First-principles data

With HSE, we obtain for S_O–N_O in wurtzite ZnO (charge 0, spin 1/2, about Cs symmetry, nucleus: Zn with 3 O at 1.96 Å and 1 S at 2.29 Å, 5.22 Å from the atom with the most spin) (remark: the isotropic part lacks core polarization) a ⁶⁷Zn principal hyperfine coupling constant (smallest in magnitude) of 2.30 MHz, a principal component of A(⁶⁷Zn) with the second-largest absolute value of 2.48 MHz and a ⁶⁷Zn principal hyperfine coupling constant (largest in magnitude) of 6.57 MHz.